Calculated properties

When the gas-phase dissociation Nb(OEt)⁻ → Nb⁻ + OEt is calculated with ωB97M-V//ωB97X-D3(BJ) (remark: not checked against measurements; an atom's spin-orbit lowering may be too small; a structure keeps a stray imaginary mode), the dissociation energy (T = 0 K) is 4.12 eV.
When the unimolecular dissociation pathway B(NH₂)₂⁻ → NH₂⁻ + B(NH₂) in vacuum is calculated with ωB97M-V//ωB97X-D3(BJ) (remark: not checked against measurements), the dissociation energy (T = 0 K) is 3.20 eV.
We ran ωB97M-V//ωB97X-D3(BJ) on the gas-phase dissociation SiCl(NMe2)⁻ → SiCl⁻ + NMe2 (remark: not checked against measurements) and found that its dissociation energy (T = 0 K) is 3.10 eV.
We ran ωB97M-V//ωB97X-D3(BJ) on the gas-phase dissociation WF3Cl⁻ → WF3⁻ + Cl (remark: not checked against measurements) and found that its dissociation energy (T = 0 K) is 5.02 eV.
We ran ωB97M-V//ωB97X-D3(BJ) on the gas-phase dissociation SiH2FBr⁺ → SiH2F⁺ + Br (remark: not checked against measurements) and found that its dissociation energy (T = 0 K) is 1.30 eV.
When the gas-phase dissociation MnCl⁺ → Mn⁺ + Cl is calculated with ωB97M-V//ωB97X-D3(BJ) (remark: not checked against measurements), the dissociation energy (T = 0 K) is 3.13 eV.
We ran ωB97M-V//ωB97X-D3(BJ) on the gas-phase dissociation GeMeI3⁻ → GeI3⁻ + CH3 (remark: not checked against measurements) and found that its dissociation energy (T = 0 K) is 1.16 eV.
We ran ωB97M-V//ωB97X-D3(BJ) on the unimolecular dissociation pathway In(O₂CH)₂⁻ → O₂CH⁻ + In(O₂CH) in vacuum (remark: not checked against measurements) and found that its dissociation energy (T = 0 K) is 1.59 eV.
We ran ωB97M-V//ωB97X-D3(BJ) on the gas-phase dissociation GaMe2(SiCl3)⁻ → GaMe(SiCl3)⁻ + CH3 (remark: not checked against measurements) and found that its dissociation energy (T = 0 K) is 1.87 eV.
When loss of Cl⁺ from gas-phase OsOCl₂⁺ leaving neutral OsOCl is calculated with ωB97M-V//ωB97X-D3(BJ) (remark: not checked against measurements; includes a large, rough spin-orbit shift), the dissociation energy (T = 0 K) is 7.44 eV.
When the reaction GaH⁺(g) → Ga⁺(g) + H(g) is calculated with ωB97M-V//ωB97X-D3(BJ) (remark: not checked against measurements), the dissociation energy (T = 0 K) is 0.26 eV.
We ran ωB97M-V//ωB97X-D3(BJ) on the gas-phase dissociation IrMe2⁺ → IrMe⁺ + CH3 (remark: not checked against measurements) and found that its dissociation energy (T = 0 K) is 3.00 eV.
We ran ωB97M-V//ωB97X-D3(BJ) on loss of H⁺ from gas-phase GaH₂(NiPr₂)⁺ leaving neutral GaH(NiPr₂) (remark: not checked against measurements) and found that its dissociation energy (T = 0 K) is 9.50 eV.
We ran ωB97M-V//ωB97X-D3(BJ) on the breakup of the free negative ion CF₂ClBr⁻ into CF₂Br and Cl⁻ fragments (remark: not checked against measurements) and found that its dissociation energy (T = 0 K) is 0.92 eV.
We ran ωB97M-V//ωB97X-D3(BJ) on the gas-phase dissociation Mg(NH2)(NEtMe)⁻ → Mg(NEtMe)⁻ + NH2 (remark: not checked against measurements) and found that its dissociation energy (T = 0 K) is 2.64 eV.
We ran ωB97M-V//ωB97X-D3(BJ) on the gas-phase reaction InFBr₂⁻ → InFBr⁻ + Br (remark: not checked against measurements) and found that its dissociation energy (T = 0 K) is 2.26 eV.
We ran ωB97M-V//ωB97X-D3(BJ) on the gas-phase dissociation NiMe⁻ → Ni⁻ + CH3 (remark: not checked against measurements; the double hybrid and the other functionals disagree; a ground state's spin is unsure) and found that its dissociation energy (T = 0 K) is 1.94 eV.
When the unimolecular dissociation pathway YI₂(OH)⁻ → OH⁻ + YI₂ in vacuum is calculated with ωB97M-V//ωB97X-D3(BJ) (remark: not checked against measurements), the dissociation energy (T = 0 K) is 5.19 eV.
We ran ωB97M-V//ωB97X-D3(BJ) on the gas-phase dissociation SnCl2(NEt2)⁻ → SnCl2⁻ + NEt2 (remark: not checked against measurements) and found that its dissociation energy (T = 0 K) is 2.51 eV.
When the gas-phase dissociation MgCp(NHMe)⁻ → MgCp⁻ + NHMe is calculated with ωB97M-V//ωB97X-D3(BJ) (remark: not checked against measurements; the ion is at best metastable), the dissociation energy (T = 0 K) is 2.08 eV.
When the gas-phase dissociation HfCp(OMe)3⁻ → Hf(OMe)3 + Cp⁻ is calculated with ωB97M-V//ωB97X-D3(BJ) (remark: not checked against measurements; the ion is at best metastable), the dissociation energy (T = 0 K) is 1.62 eV.
When the gas-phase reaction SO₂F₂⁻ → SOF₂⁻ + O is calculated with ωB97M-V//ωB97X-D3(BJ) (remark: not checked against measurements), the dissociation energy (T = 0 K) is 4.22 eV.
When the breakup of the free negative ion SnCl₂(NH₂)₂⁻ into SnCl(NH₂)₂ and Cl⁻ fragments is calculated with ωB97M-V//ωB97X-D3(BJ) (remark: not checked against measurements), the dissociation energy (T = 0 K) is 1.78 eV.
We ran ωB97M-V//ωB97X-D3(BJ) on the gas-phase dissociation RuI4⁻ → RuI3 + I⁻ (remark: not checked against measurements; the double hybrid and the other functionals disagree; a ground state's spin is unsure) and found that its dissociation energy (T = 0 K) is 2.40 eV.
We ran ωB97M-V//ωB97X-D3(BJ) on the gas-phase dissociation RhCp(CO)(py)⁻ → Rh(CO)(py) + Cp⁻ (py: pyridine) (remark: not checked against measurements) and found that its dissociation energy (T = 0 K) is 1.58 eV.
We ran ωB97M-V//ωB97X-D3(BJ) on loss of Cl⁺ from gas-phase WHCl₃⁺ leaving neutral WHCl₂ (remark: not checked against measurements) and found that its dissociation energy (T = 0 K) is 8.94 eV.
When the gas-phase dissociation GaMe3⁺ → GaMe2 + CH3⁺ is calculated with ωB97M-V//ωB97X-D3(BJ) (remark: not checked against measurements), the dissociation energy (T = 0 K) is 4.39 eV.
When the gas-phase dissociation FeBr⁻ → Fe + Br⁻ is calculated with ωB97M-V//ωB97X-D3(BJ) (remark: not checked against measurements), the dissociation energy (T = 0 K) is 1.25 eV.
When the gas-phase dissociation La(vinyl)Cl2⁺ (rearranged) → La(vinyl)Cl⁺ + Cl is calculated with ωB97M-V//ωB97X-D3(BJ) (remark: not checked against measurements), the dissociation energy (T = 0 K) is 2.44 eV.
We ran ωB97M-V//ωB97X-D3(BJ) on the gas-phase reaction BBrI₂⁻ → BI₂⁻ + Br (remark: not checked against measurements) and found that its dissociation energy (T = 0 K) is 3.34 eV.
We ran ωB97M-V//ωB97X-D3(BJ) on the breakup of the free negative ion RuOF₂⁻ into RuF₂ and O⁻ fragments (remark: not checked against measurements; unsure, as CCSD(T) disagrees) and found that its dissociation energy (T = 0 K) is 5.16 eV.
When I loss from CClI⁺ to give CCl⁺ in the gas phase is calculated with ωB97M-V//ωB97X-D3(BJ) (remark: not checked against measurements), the dissociation energy (T = 0 K) is 2.03 eV.